Calculated properties

Calculations on LiCuV2O6 [P-1] with r²SCAN+U yield a theoretical density of 3.94 g/cm³.
Calculations on NbMn3Ni5 [R3] with r2SCAN yield a theoretical density of 8.24 g/cm³, an energy above the convex hull of competing phases of 188 meV per atom, a cohesive energy of 4.47 eV atom⁻¹ and a density of states at the Fermi energy of 0.73 per eV per atom.
With r2SCAN, we obtain for triclinic Cu3NbO4 [#2] a theoretical density of 5.48 g/cm³, an energy above the convex hull of competing phases of 34 meV per atom and a cohesive energy of 5.20 eV atom⁻¹.
With r²SCAN+U, we obtain for monoclinic NiCr2ZrO6 [#7] a theoretical density of 5.74 g/cm³ and an energy above the convex hull of competing phases of 47 meV per atom.
With r²SCAN+rVV10, we obtain for orthorhombic VBi3 [#64] a theoretical density of 10.60 g/cm³, an energy above the convex hull of competing phases of 103 meV per atom, a cohesive energy of 3.06 eV atom⁻¹ and a density of states at the Fermi energy of 0.62 per eV per atom.
With revTPSS, we obtain for tetragonal SrMn2Co2Al2Ge2 [#99] a theoretical density of 6.39 g/cm³ and a density of states at the Fermi energy of 0.40 per eV per atom.
With r2SCAN, we obtain for orthorhombic NbWCo2 [#65] a theoretical density of 11.85 g/cm³, an energy above the convex hull of competing phases of 109 meV per atom, a cohesive energy of 5.92 eV atom⁻¹ and a density of states at the Fermi energy of 0.60 per eV per atom.
With r²SCAN+U+rVV10, we obtain for Bi2FeO5 [P-1] a theoretical density of 8.69 g/cm³ and an energy above the convex hull of competing phases of 58 meV per atom.